Simulation summary

Formula & Space group & Case & Functional & Remark & Result \\
\hline
monoclinic ordered Hf$_{0.75}$Zr$_{0.25}$S$_{2}$ & C2/m & uniaxial strain ∥ [001]: -0.8% & PET-OMat-S+D3(BJ) (machine-learned potential) & - & energy relative to the unstrained cell 0.557 meV/atom; uniaxial stress, positive in tension -1.021 GPa \\
Ag7Cd & Cmmm & -1% biaxial strain in the (010) plane & PET-OMat-S (machine-learned potential) & - & energy relative to the unstrained cell 0.904 meV/atom; mean in-plane stress, positive in tension -0.807 GPa \\
wurtzite AlP & P63mc & +2% biaxial strain in the (0001) plane, other dimensions held & PBE & - & energy relative to the unstrained cell 10.17 meV/atom; mean in-plane stress, positive in tension 3.679 GPa \\
Cu2ZnSnSe4 & I-42m & +2.4% biaxial strain in the (001) plane, other dimensions held & PBE & - & energy relative to the unstrained cell 9.574 meV/atom; mean in-plane stress, positive in tension 2.602 GPa \\
ordered MoS$_{1.5}$Se$_{0.5}$ & - & free-standing 2D crystal, both in-plane lattice constants changed by +1% & Stillinger-Weber (force field) & - & energy relative to the unstrained cell 2.307 meV/atom; mean in-plane stress, positive in tension 1.237 N/m \\
orthorhombic Cd1 O4 Sn1 Zn1 & Pmma & (001) biaxial strain, ε = -0.8% & SevenNet-0 (machine-learned potential) & - & energy relative to the unstrained cell 0.929 meV/atom; mean in-plane stress, positive in tension -1.391 GPa \\
orthorhombic O4 Pb1 Ti1 & Cmmm & +2.4% biaxial strain in (001), no Poisson relaxation & PET-MAD-S 1.6 (machine-learned potential) & - & energy relative to the unstrained cell 15.06 meV/atom; mean in-plane stress, positive in tension 7.624 GPa \\
tetragonal ordered W$_{0.75}$Mo$_{0.25}$O$_{3}$ & I4mm & (100) biaxial strain, ε = +1.5% & PBEsol & - & energy relative to the unstrained cell 7.693 meV/atom; mean in-plane stress, positive in tension 5.995 GPa \\
trigonal ordered Ga$_{0.5}$Al$_{0.5}$N & P3m1 & (0001) biaxial strain, ε = +1% & PBE & doubtful: it includes the strain energy of another functional's geometry & energy relative to the unstrained cell -2.572 meV/atom \\
trigonal As1 Ga1 In1 N1 & P3m1 & uniaxial strain ∥ [0001]: -1.2% & PET-OMAD-S (machine-learned potential) & - & energy relative to the unstrained cell 1.498 meV/atom; uniaxial stress, positive in tension -2.091 GPa \\
alpha-titanium & P6$_{3}$/mmc & +2.4% biaxial strain in (0001), no Poisson relaxation & MEAM (force field) & - & energy relative to the unstrained cell 14.79 meV/atom; mean in-plane stress, positive in tension 5.289 GPa \\
ordered GeTe$_{0.5}$Se$_{0.5}$ & - & free-standing 2D crystal, uniaxial Δa/a$_{0}$ = -1%, with a the shortest lattice vector & PET-OMat-S (machine-learned potential) & - & energy relative to the unstrained cell 0.268 meV/atom; uniaxial stress, positive in tension -0.217 N/m \\
monoclinic Al1 Cu3 Ni2 & Pm & (001) biaxial strain, ε = -1.2% & EAM (force field) & - & energy relative to the unstrained cell 2.315 meV/atom; mean in-plane stress, positive in tension -2.623 GPa \\
ZrTi2MoN4 & R3m & +3.6% biaxial strain in the (10-10) plane & PET-MAD-S 1.6 (machine-learned potential) & - & energy relative to the unstrained cell 30.67 meV/atom; mean in-plane stress, positive in tension 13.22 GPa \\
orthorhombic Co2 Cu1 Ge2 & Pmma & (100) biaxial strain, ε = -1.6% & MACE-MPA-0 (machine-learned potential) & - & energy relative to the unstrained cell 6.454 meV/atom; mean in-plane stress, positive in tension -5.087 GPa \\
lead(II) oxide & - & free-standing 2D crystal, uniaxial ΔL/L$_{0}$ = +3% along the in-plane direction orthogonal to a shortest lattice vector & PBEsol & - & energy relative to the unstrained cell -0.206 meV/atom; uniaxial stress, positive in tension -0.052 N/m \\